DFT results

We ran HSE06 ΔSCF on r2SCAN geometries on a Ga atom (neighbours O at 1.85, 1.86 and 1.88 Å; H at 1.59 Å; nearest metal Ga at 3.03 Å; 1.59 Å from the defect) at an O vacancy holding one H (charge -1; as H on metal; the missing O was bonded to 3 Ga; nearest metals Ga at 1.3 Å, Ga at 1.8 Å, Ga at 2.5 Å, Ga at 3.0 Å and Ga at 3.1 Å) in non-crystalline Ga₂O₃ (remark: not checked against measurements; a learned potential made the glass; metals trap two of the electrons, and in HSE06 such forms are almost never as stable as charge +1; without the cell's charged background, about 0.2 eV higher per unit of positive charge) and found that its Ga 2p core-level binding energy shift relative to the Ga average in the defect-free film is 0.18 eV.
When the reaction Si-N + NH3 → Si-NH2 + H-N of one molecule with one Si-N bond in amorphous SiOCN (hydrogen content 11 at.%, cell composition Si₄₀O₄₀N₁₈C₁₀H₁₄) (for one 1.73 Å bond taken as typical, with N (3-fold coordinated by Si, at 116° and 118° to the bond) displaced from the attacked Si (coordinated to 2 O, 1 N and 1 C)) is calculated with r2SCAN+rVV10 (remark: not checked against measurements; the glass is a bond-switching model), the pre-reaction complex (PRC) formation energy from the free gas molecule and the empty glass host is -0.63 eV.